{"formula": "CsRb3Pb4Br12", "sg": "Im-3m, no. 229", "xc": "SCAN", "remark": "doubtful: it includes the strain energy of another functional's geometry", "enthalpy of mixing ΔH_mix from the Pm-3m end members CsPbBr3 and RbPbBr3 [meV per atom]": -0.109}